{"compound": "(2×2)-O/Ru(0001) (0.25 ML, hcp hollow)", "system": "surface Ru atom (bonded to H, O and 9 Ru; 1.1 Å below the adsorbate-free surface's top heavy atom) beside the adsorbed product of the step Pt(MeCp)Me3 → C9H15Pt* + H* (Pt(MeCp)Me3 dissociates at a C-H bond of the ring's methyl), surface coverage 0.99 nm⁻²", "method": "r2SCAN ΔSCF on r2SCAN+rVV10 geometries", "remark": "its lab check passed, but had no case like this; the product may have lower forms", "Ru 3d5/2 XPS peak position on a Fermi-referenced binding-energy scale calibrated with one measured line [eV]": 279.99, "Ru 3d5/2 binding energy shift relative to the substrate peak [eV]": 0.00, "ΔBE_initial(Ru 3d5/2) vs. substrate peak [eV]": 0.08, "relaxation contribution to the Ru 3d5/2 chemical shift with respect to the substrate peak [eV]": -0.08}